First-principles data

DFT-r2SCAN gives a freestanding 1.14 nm (110) film of nickel silicide (NiSi2) (space group Fm-3m, No. 225) (6 atomic layers) a DOS at EF of 0.214 states/(eV atom).
RPBE on rescaled r2SCAN geometries gives a freestanding 0.71 nm (111) film of intermetallic Al3Sc (space group Pm-3m, No. 221) (3 atomic layers, with 3.5 N atoms/nm² adsorbed in an ordered layer on the top face) a DOS(EF) normalised by the number of atoms in the conductor of 0.615 states/(eV atom).
r2SCAN on PBEsol geometries predicts that randomly distributed Ru_Si substitutional defects in ruthenium silicide (RuSi) (space group Pm-3m, No. 221) (2.8 per 100 lattice sites, or 6% of the Si sites) has a DOS at EF of 0.19 states/(eV atom).
DFT-r2SCAN gives a freestanding nanowire (growth direction [100], diameter 0.79 nm) of intermetallic Mo3Al (space group Pm-3n, No. 223) (16 atoms per repeat, as Al4Mo12) (remark: magnetic here, unlike the bulk, perhaps spuriously; another spin state competes) a DOS at EF of 0.674 states/(eV atom).